Q: What does r²SCAN shifted to the HSE06 gap+SOC give for NaH2I (space group Pmmn, orthorhombic)?
A: The static refractive index n(0) is 1.65, the electronic contribution to the dielectric constant is 2.73, the RI at 589 nm is 1.69, the static electronic birefringence is 0.064, the optical anisotropy Δn (589 nm) is 0.070 and the Abbe number is 26.